Simulation summary

When an In atom (neighbours O at 2.04, 2.06, 2.07 and 2.09 Å; nearest metal In at 3.04 Å; 2.32 Å from the defect) at an O vacancy (charge +1; the missing O was bonded to 2 In and 1 Ga; nearest metals Ga at 1.8 Å, In at 2.3 Å, In at 2.6 Å, Zn at 2.7 Å and Ga at 3.1 Å) in amorphous InGaZnO4 of low density (4.75 g/cm³) is calculated with LAK on r2SCAN geometries (remark: not checked against measurements; a learned potential made the glass; the isotropic part lacks core polarization; this form is never the stable one in HSE06), the isotropic ¹¹⁵In hyperfine coupling is 177 MHz, the principal ¹¹⁵In hyperfine value (smallest in size) is 163 MHz, the principal ¹¹⁵In hyperfine value (middle in size) is 168 MHz and the principal ¹¹⁵In hyperfine value (largest in size) is 200 MHz.